Simulation summary

formula	case	method	remark	initial-state Si 2p binding energy shift due to the defect, for a single atom 1.0 Å from the defect centre [eV]	initial-state O 1s binding energy shift due to the defect, for a single atom 2.1 Å from the defect centre [eV]	initial-state O 1s binding energy shift due to the defect, for a single atom 2.2 Å from the defect centre [eV]	initial-state O 1s binding energy shift due to the defect, for a single atom 2.3 Å from the defect centre [eV]	initial-state O 1s binding energy shift due to the defect, for a single atom 2.9 Å from the defect centre [eV]	initial-state O 1s binding energy shift due to the defect, for a single atom 3.0 Å from the defect centre [eV]
SiO2/4H-SiC (polar faces)	Si dangling bond (backed by three O) with added Cl (charge 0; 5.0 Å into the amorphous SiO2 from the interface at the Si face (0001) of 4H-SiC; nearest its centre are Cl at 1.0 Å, Si at 1.0 Å and O at 2.1 Å) in a stack	PBEsol on HSE06 geometries	atoms' shifts narrowly missed their lab check; one small model of the interface	0.79	0.15	0.19	0.23	-0.01	-0.06